Calculated properties

1. amorphous InGaZnO4 cooled from the melt at 270 K/ps, O atom (bonded to 1 In, 1 Ga and 2 Zn; 3.97 Å from the defect) at an O vacancy holding one H (charge -1; as H on metal; the missing O was bonded to 1 In, 1 Ga and 2 Zn; nearest metals Zn at 1.7 Å, Zn at 1.8 Å, Ga at 1.8 Å, In at 2.6 Å and Zn at 3.3 Å): r2SCAN (remark: not checked against measurements; a learned potential made the glass; it may ionize in a larger cell; metals trap two of the electrons, and in HSE06 such forms are almost never as stable as charge +1; without the cell's charged background, about 0.2 eV higher per unit of positive charge; with the core hole its sign may differ) O 1s binding energy shift in the initial-state approximation, relative to the O mean in the pristine film 0.04 eV, initial-state chemical shift of the O 1s XPS binding energy from the same atom's defect-free value 0.15 eV
2. oxidation by aqueous HOCl of the Si–Si bond in silicon modeled as a Si(SiH3)F2–SiH3 cluster, 3 further explicit waters, etchant at 1 mol/L, multistep oxidation: r2SCAN-D4/SMD//B3LYP-D4 (remark: this method missed its lab check) relative Gibbs energy of the pre-reactive complex (25 °C, separated reactants as zero) 24.2 kJ mol⁻¹, ΔG(separated reactants → intermediate adduct) at 25 °C 22.3 kJ mol⁻¹, Gibbs energy of the second transition state relative to the separated reactants (Si-O forms, Si-Si breaks and O-Cl breaks, 25 °C) 20.3 kJ/mol, relative Gibbs energy of the post-reaction complex (25 °C, separated reactants as zero) -462.5 kJ mol⁻¹